Calculations on CsAcF4 (space group P4/mmm) (+2% uniaxial strain along [001]) with r²SCAN yield a volume of 21.4 Å³ per atom.
With EAM (force field), we obtain for AlCo$_2$Ti (space group P4/mmm) a volume of 13.9 Å³ per atom.